Calculated properties

Crystal, Space group, Case, Theory, Remark, Result, experiment
tetragonal Ti₃TaIn₂, "P4/mmm, tetragonal", at a pressure of 7.5 GPa, MACE-MPA-0 (machine-learned potential), -, lowest ω_opt(Γ) (< 0 if imaginary) 90.61 1/cm, -
Hf3TiO8, P-43m, -, LDA, -, average volume per atom 10.3 Å³ per atom, -
triclinic Ba₂Te₂SeS, "P1, triclinic", -, PBEsol, doubtful: the gap is so narrow that the bands may be inverted, harmonic average of the effective mass of holes over crystal directions 0.923 m₀, -
Hf3CN2, I4/mmm, -, BEEF-vdW, -, ΔEf -1.51 eV/atom, -
trigonal HgSn₂Se₂Te, "P3m1, trigonal", -, PBEsol, -, density of states N(E) averaged over approximately EF ± 0.2 eV 0.329 states/eV per atom, -
hexagonal RbScO₂, "P6₃/mmc, hexagonal", uniaxially strained by +1% along [1-100], MS0, -, E(ε) − E(0) 0.769 meV per atom; σ_uniaxial (tensile > 0) 2.016 GPa, -
Rb3KI4, Cmmm, -2% biaxial strain in the (001) plane, HSE06, -, computed minimum vertical band gap 4.858 eV, -
L12 Pt₃Ag, "Pm-3m, cubic", -, HSE06, -, ΔEf -0.01 eV/atom, -
tetragonal Ga₂S₅, "I4/m, tetragonal", -, r²SCAN, -, ρ 3.348 g/cc; cell parameter a 6.930 Å; unit-cell parameter c 6.192 Å; average distance from the S site to its first coordination shell 2.343 Å, -
cubic La₃YO, "Pm-3m, cubic", at a pressure of 0.5 GPa, LDA, -, average volume per atom 26.1 Å³ per atom, -
hexagonal Ge₅C, "P-6m2, hexagonal", -, r²SCAN+SOC, -, computed band gap Eg 0.00 eV, -
AgInSn, P42/mmc, -, PET-MAD-S 1.6 (machine-learned potential), -, ΔEf 0.03 eV/atom, -
trigonal AlSiTe₃, "P-31m, trigonal", -, rVV10, -, lowest ω_opt(Γ) (< 0 if imaginary) 58.90 1/cm, -
orthorhombic Ga₅P₄Sb, "Imm2, orthorhombic", -, PBEsol, -, computed minimum vertical band gap 0.667 eV, -
orthorhombic Y₅AlN₆, "Cmmm, orthorhombic", -, PBEsol, -, average volume per atom 13.6 Å³ per atom, -
Cd3HgZn2Te5Se, Cm, -, r²SCAN, -, average volume per atom 31.9 Å³ per atom, -
SnGe7Si4, P1, -1.6% biaxial strain in the (001) plane, HISS+SOC, -, average volume per atom 21.8 Å³ per atom, -
orthorhombic Ba₂PdAuP₂, "Amm2, orthorhombic", -, r²SCAN, -, cell parameter a 9.375 Å; length of lattice vector b 4.307 Å; unit-cell parameter c 7.461 Å; ρ 7.055 g/cc; mean nearest-neighbour (NN) spacing 2.776 Å; mean Au–neighbor distance (3 nearest neighbors) 2.487 Å, -
orthorhombic Ta₂Al₃Sn, "Fmmm, orthorhombic", -, LDA, doubtful: it includes the strain energy of another functional's geometry, TaSn₂–TaAl₂ mixing energy (I4/mcm endmembers as reference) -16.48 meV per atom, -
monoclinic WMo₂STe₃Se₂, "Cm, monoclinic", -, BEEF-vdW, -, average volume per atom 24.8 Å³ per atom, -
Na3ZnF6, C2/m, -, PBEsol, -, ρ 3.225 g/cc; mean nearest-neighbour (NN) spacing 2.036 Å; cell parameter a 9.670 Å; length of lattice vector b 5.651 Å; unit-cell parameter c 5.613 Å; lattice parameter β (conventional cell) 123.5 degrees, -
Ba2SiO4, I4/mmm, -, PBEsol, -, ΔEf -2.80 eV/atom, "Ba2SiO4 (Pnma): formation enthalpy = -2287.8 kJ/mol, or -3.3874 eV/atom (298 K)"
trigonal Zr₃SSe₅, "P3m1, trigonal", +1% equibiaxial strain in (0001), PET-OMat-S+D3(BJ) (machine-learned potential), without LO-TO splitting, maximum zone-center phonon frequency (no LO-TO splitting) 306 1/cm, -
rhombohedral KN₃, "R-3m, rhombohedral", -, mBJ, -, CBM effective mass 1.74 m₀, -